DFT results

rev-vdW-DF2 predicts that Mo(110) with one top-layer Mo atom replaced by Rh (remark: this method missed its lab check on pure metals) has a substitution energy (Rh taken from solid Rh, Mo returned to solid Mo) of -0.42 eV and a segregation energy (from the like site 4.4 Å deep, negative if this site is favored) of -0.96 eV.

RPBE on rescaled rev-vdW-DF2 geometries predicts that one C atom replacing one Al atom 4.7 Å under the Al-terminated (001) face of theta-phase CuAl2 (structural relaxation displaces carbon from the site) (remark: the same calculation in rev-vdW-DF2 missed its lab check on pure metals) has a substitution energy (C taken from gaseous CH4 minus 2 H2, Al returned to solid Al) of 3.90 eV.

rev-vdW-DF2 gives tin replacing one aluminum atom in the outermost layer of the (110) surface of IrAl terminated by aluminum and iridium (remark: this method missed its lab check on pure metals) a substitution energy (Sn taken from solid α-Sn, Al returned to solid Al) of 0.20 eV and a segregation energy (from the like site 4.4 Å deep, negative if this site is favored) of -2.66 eV.

rev-vdW-DF2 predicts that Cl in place of one Mo atom 1.5 Å below the Si-terminated Mo3Si(110) surface (Cl relaxes off the site) (remark: this method missed its lab check on pure metals; metastable, as the impurity lies lower away from the site) has a substitution energy (Cl taken from gaseous HCl minus ½ H2, Mo returned to solid Mo) of 2.04 eV and a segregation energy (from the like site 4.1 Å deep, negative if this site is favored) of -2.05 eV.

rev-vdW-DF2 gives a single Cu_Al defect 4.0 Å beneath the Al-terminated Al3Ta(110) surface (remark: this method missed its lab check on pure metals) a substitution energy (Cu taken from solid Cu, Al returned to solid Al) of 0.63 eV.

rev-vdW-DF2 predicts that a single Mg_Si defect 4.5 Å beneath the Si-terminated CoSi2(111) surface (remark: this method missed its lab check on pure metals; the thin clean slab is slightly more stable with its upper planes slid) has a substitution energy (Mg taken from solid Mg, Si returned to solid Si) of 1.17 eV and a segregation energy (from the like site 6.1 Å deep, negative if this site is favored) of 0.01 eV.

BEEF-vdW on rescaled rev-vdW-DF2 geometries predicts that Ti in place of one Rh atom in the top plane of the Rh(100) surface (remark: the same calculation in rev-vdW-DF2 missed its lab check on pure metals) has a substitution energy (Ti taken from solid Ti, Rh returned to solid Rh) of -1.92 eV and a segregation energy (from the like site 3.7 Å deep, negative if this site is favored) of 0.27 eV.

BEEF-vdW on rescaled rev-vdW-DF2 geometries predicts that Mo substituting for one Cu atom at a depth of 1.8 Å in Cu(100) (remark: the same calculation in rev-vdW-DF2 missed its lab check on pure metals) has a substitution energy (Mo taken from solid Mo, Cu returned to solid Cu) of 1.78 eV and a segregation energy (from the like site 5.4 Å deep, negative if this site is favored) of 0.04 eV.

rev-vdW-DF2 predicts that substitutional N at the Ni site 4.3 Å below the Al-terminated NiAl(100) surface (structural relaxation displaces nitrogen from the site) (remark: this method missed its lab check on pure metals; the clean slab may be magnetic) has a substitution energy (N taken from gaseous NH3 minus 3/2 H2, Ni returned to ferromagnetic solid Ni) of 2.04 eV.

BEEF-vdW on rescaled rev-vdW-DF2 geometries gives Co/Si-terminated CoSi(100) with one Si atom 3.0 Å below the surface replaced by As (remark: the same calculation in rev-vdW-DF2 missed its lab check on pure metals; the clean slab may be magnetic) a substitution energy (As taken from gaseous AsH3 minus 3/2 H2, Si returned to solid Si) of 0.68 eV.

BEEF-vdW on rescaled rev-vdW-DF2 geometries predicts that I in place of one Zr atom 4.6 Å below the Si-terminated ZrSi2(021) surface (axes c < a < b, I relaxes off the site) (remark: the same calculation in rev-vdW-DF2 missed its lab check on pure metals; a host atom moved far off its site) has a substitution energy (I taken from gaseous HI minus ½ H2, Zr returned to solid Zr) of 5.87 eV.

BEEF-vdW on rescaled rev-vdW-DF2 geometries predicts that Mo substituting for one Ir atom 0.7 Å beneath the stepped Ir(211) surface (remark: the same calculation in rev-vdW-DF2 missed its lab check on pure metals) has a substitution energy (Mo taken from solid Mo, Ir returned to solid Ir) of -0.87 eV and a segregation energy (from the like site 4.6 Å deep, negative if this site is favored) of 0.19 eV.

BEEF-vdW on rescaled rev-vdW-DF2 geometries predicts that a single Ru_Al defect 5.8 Å beneath the Al-terminated RuAl(100) surface (remark: the same calculation in rev-vdW-DF2 missed its lab check on pure metals; magnetic, but relaxed without spin) has a substitution energy (Ru taken from solid Ru, Al returned to solid Al) of 2.29 eV.

r2SCAN+rVV10 on rescaled rev-vdW-DF2 geometries predicts that P in place of one Ti atom 1.8 Å below the Si-terminated C54-TiSi2(111) surface (axes a < b < c, P relaxes off the site) (remark: the same calculation in rev-vdW-DF2 missed its lab check on pure metals; the clean surface is partly reconstructed; metastable, as the impurity lies lower away from the site) has a substitution energy (P taken from gaseous PH3 minus 3/2 H2, Ti returned to solid Ti) of 3.32 eV and a segregation energy (from the like site 4.7 Å deep, negative if this site is favored) of -0.89 eV.

RPBE on rescaled rev-vdW-DF2 geometries predicts that S in place of one Sc atom 2.6 Å below the Al/Sc-terminated Al3Sc(111) surface (S relaxes off the site) (remark: the same calculation in rev-vdW-DF2 missed its lab check on pure metals) has a substitution energy (S taken from gaseous H2S minus H2, Sc returned to solid Sc) of 2.01 eV and a segregation energy (from the like site 4.9 Å deep, negative if this site is favored) of -0.76 eV.

BEEF-vdW on rescaled rev-vdW-DF2 geometries gives nickel substituted for one silicon atom 2.6 Å beneath the silicon-terminated (011) surface of RhSi with the MnP-type structure (axes chosen so that b < a < c) (remark: the same calculation in rev-vdW-DF2 missed its lab check on pure metals) a substitution energy (Ni taken from ferromagnetic solid Ni, Si returned to solid Si) of 2.47 eV and a segregation energy (from the like site 4.2 Å deep, negative if this site is favored) of -0.04 eV.